Calculated properties

We ran r2SCAN on Si impurity at the bcc W Σ7 (321)[-111] symmetric tilt GB (most energetically favourable site, 1 impurity atom per 0.94 nm²) and found that its distance from the Si solute to the nearest W atom is 2.53 Å, its Bader partial charge of the Si impurity atom is -0.50 e and its Voronoi atomic volume of segregated Si is 15.3 Å3.